Simulation summary

Within r2SCAN+rVV10, CsSrSbCl₆ [P312] is found to have a ΔE(VB1–VB2) of 1.27 eV.

Within r2SCAN+rVV10, C₁₀H₁₇N₃O₄ [P2₁] is found to have a ΔE(VB1–VB2) of 0.00 eV.

C₁₄H₁₅NO₄ [P-1] was studied in r2SCAN+rVV10, where its ΔE(VB1–VB2) equals 0.01 eV.

CsZn₂ScBr₈ [R-3] was studied in r2SCAN+rVV10, where its ΔE(VB1–VB2) equals 0.00 eV.